Computed values

When RaSnO3 (Pm-3m) is calculated with r2SCAN, the ΔE_f is -2.4 eV per atom.
We ran r2SCAN on Ca5Ge2N6 (C2/m) and found that its ΔE_f is -0.9 eV per atom.
When Pb(BF4)2 (C2/m) is calculated with r2SCAN, the ΔE_f is -3.0 eV per atom.
We ran r2SCAN on α-pentalithium aluminate and found that its ΔE_f is -2.4 eV per atom.
When KYMnSe3 (Cmcm) is calculated with r2SCAN+rVV10, the ΔE_f is -1.7 eV per atom.
We ran r2SCAN+rVV10 on C8H12N2O8Zn (P21/c) and found that its ΔE_f is -0.6 eV per atom.
We ran r2SCAN+rVV10 on CsAmS2 (R-3m) and found that its ΔE_f is -1.9 eV per atom.
We ran r2SCAN on Rh2AuGe4 (R-3m) and found that its ΔE_f is -0.2 eV per atom.